First-principles data

Formula	Space group	Method	Formation energy [eV per atom]
SnPd6Ta	P4/mmm, no. 123	HSE06	-0.64